[GW (G0W0@PBE)] B2 CsCl, (001) in-plane biaxial strain of +0.5%: calculated band gap = 7.43 eV; vs lab value: unstrained CsCl (Pm-3m): band gap = 8.1 eV
[GGA-PBE] LiCrRu2 (space group No. 225), (001) in-plane biaxial strain of -1%: density = 8.850 g/cm³, mean distance to the nearest neighbour = 2.515 Å, shortest distance from Cr to its first shell of neighbours = 2.515 Å, longest distance from Cr to its first shell of neighbours = 2.515 Å, strain normal to the (001) plane = 1.129 %
[rVV10] ScMnBC (space group No. 99) (remark: doubtful: it includes the strain energy of another functional's geometry): formation energy = -0.18 eV/atom
[MACE-MPA-0 (machine-learned potential)] Hf3GeO8 (space group No. 123): formation energy = -3.01 eV/atom
[PW91] AlN (space group No. 216), under 3 GPa pressure: mean electronic relative permittivity = 4.555; vs lab value: AlN (zinc blende, F-43m) at ambient pressure: electronic permittivity = 4.2
[LDA (VWN)] rock-salt InSe (space group No. 225): density of states within about 0.2 eV of the Fermi level = 0.491 states/eV per atom, mean Fermi velocity = 8.632 10⁵ m/s
[HSE] ordered HfS0.75Te0.75Se0.5, two-dimensional crystal, both in-plane lattice constants changed by +1%: electron affinity = 4.80 eV
[MACE-MPA-0 (machine-learned potential)] Pa3Sb4 (space group No. 220), under uniaxial strain of +1% in the [110] direction, other dimensions fixed: energy relative to the unstrained cell = 1.098 meV/atom, uniaxial stress, positive in tension = 1.285 GPa